Simulation summary

crystal; symmetry; case; method; remark; strain along the (0001) plane normal [%]
layered lithium cobalt oxide; -; biaxially strained by -1.2% in the (0001) plane; DFT (PBEsol); -; 0.824
hexagonal close-packed osmium; -; biaxially strained by -1.6% in the (0001) plane; DFT (PBEsol); -; 0.731
wurtzite zinc sulfide; -; biaxially strained by +2.25% in the (0001) plane; DFT (PBEsol); -; -1.377
Ti₂AlN MAX phase; -; biaxially strained by -1.2% in the (0001) plane; DFT (PBEsol); -; 0.766
wurtzite zinc oxide; #186; biaxially strained by -1.6% in the (0001) plane; DFT (PBEsol); -; 1.612
wurtzite gallium nitride; #186; biaxially strained by -2.25% in the (0001) plane; DFT (PBEsol); doubtful; 1.153
Rb₂PtC₂; #164; biaxially strained by -1.5% in the (0001) plane; DFT (PBEsol); -; 0.093
SiGe; #187; biaxially strained by +2.4% in the (0001) plane; DFT (r2SCAN); -; -0.542
delafossite AgInO2; R-3m; +1% biaxial strain in the (0001) plane; DFT (PBEsol); -; -0.565
GeSi₃; #156; biaxially strained by -2% in the (0001) plane; DFT (r2SCAN); -; 0.627
GaBAsSb; #160; biaxially strained by +1.6% in the (0001) plane; DFT (r2SCAN); -; -0.502
Ti; P6/mmm; -1% biaxial strain in the (0001) plane; DFT (PBEsol); -; 0.464
CaZn₂Sb₂; #164; biaxially strained by -1% in the (0001) plane; DFT (r2SCAN); -; 0.626
NaNCO; #160; biaxially strained by +2% in the (0001) plane; DFT (r2SCAN); -; -0.907
Mg3Sb2; P-3m1; -3% biaxial strain in the (0001) plane; DFT (r2SCAN); -; 1.524